{"formula": "orthorhombic Ba20CsO20", "sg": "Fmmm", "case": "temperature: 800, phases: crystal", "xc": "r2SCAN+rVV10", "AIMD crystal volume at 800 K [Å³/atom]": 27.22}